Simulation summary

[PW91] PbBi (110) surface (space group P4/mmm, No. 123), 12.5 Å thin film (remark: doubtful): density of states within about 0.2 eV of the Fermi level = 0.605 states/eV per atom